Calculations on monoclinic Pm2CeRb3S6 (space group C2/m, no. 12) with r2SCAN+rVV10 yield a conduction-band effective mass of 0.68 m₀.